{"formula": "CuCd2InSe4", "sg": "Cm", "xc": "r2SCAN+D3(BJ)", "volume per atom [Å3/atom]": 26}
{"formula": "V₂Mo₃Cr₄", "sg": "P3̄m1", "xc": "PET-OMat-S (machine-learned potential)", "volume per atom [Å3/atom]": 13}
{"formula": "YLuF₆", "sg": "Fm3̄m", "xc": "optB88-vdW", "volume per atom [Å3/atom]": 20}
{"formula": "ZrV2Ga4", "sg": "I4/mmm", "xc": "HSE", "volume per atom [Å3/atom]": 15}